Simulation summary

## zinc-blende ZnS(110) slab, 5.8 Å thick film
PET-OMAD-S+D3(BJ) (machine-learned potential) results
surface energy: 0.83 J/m2

## alpha-AuTi3(111) slab, 13.9 Å thick film
DFT-PBE results
surface energy: 1.79 J/m2

## orthorhombic CsI3(001) slab (space group Pnma), 10.1 Å thick film
DFT-PBE results
remark: doubtful: it includes the strain energy of another functional's geometry
surface energy: 0.07 J/m2

## orthorhombic HfTiVN3(010) slab (space group Imm2), 4.4 Å thick film
DFT-PBE results
surface energy: 1.22 J/m2

## Ag3PS4 (space group Pmn21), (100) surface, 11.3 Å film
LAK results
remark: doubtful: it includes the strain energy of another functional's geometry
surface energy: 0.33 J/m2

## hexagonal Y2ScAlO6(11-20) slab (space group P-6m2), 3.5 Å thick film
DFT (LDA) results
remark: doubtful: it includes the strain energy of another functional's geometry
surface energy: 1.25 J/m2

## hcp Ir(10-10) slab (space group P63/mmc), 14.1 Å thick film
vdW-DF-C09 results
surface energy: 3.42 J/m2

## tetragonal WNi(110) slab (space group P4/mmm), 9.4 Å thick film
DFT-PBEsol results
surface energy: 3.10 J/m2